Simulation summary

hexagonal GaN, Mn-Li pair (Mn(Ga)–Liᵢ), charge 0, spin 5/2, about Cs symmetry, nucleus: Ga with 4 N at 1.93 to 1.96 Å, 3.14 Å from the atom with the most spin, mean of 2 alike by DD-PBE0 on HSE06 geometries → nuclear quadrupole coupling constant (NQCC) of gallium-69 -5.34 MHz, integrated spin magnetization in the atom's Voronoi volume 0.006 electrons
β-Ga2O3 (C2/m), Be on Ga's site next to a vacancy of Ga, charge -1, spin 1/2, on the Ga site with 4 O at a mean 1.84 Å and the Ga site with 6 O at a mean 2.00 Å, about C1 symmetry, nucleus: Ga with 6 O at 1.89 to 2.20 Å, 2.2 Å from the atom with the most spin by DD-PBE0 on HSE06 geometries (remark: this charge is never the stable one; the ground state is unsure) → nuclear quadrupole coupling constant (NQCC) of gallium-69 15.0 MHz, integrated spin magnetization in the atom's Voronoi volume 0.000 electrons
ZnGaInO₄ (#10), Ga-site Rh (Rh(Ga)), Ga and Zn ordered in rows, charge -1, spin 1/2, about Cs symmetry, nucleus: Ga with 5 O at 1.87 to 2.15 Å, 5.51 Å from the atom with the most spin by PBEsol on HSE06 geometries → nuclear quadrupole coupling constant (NQCC) of gallium-69 6.54 MHz, integrated spin magnetization in the atom's Voronoi volume 0.001 electrons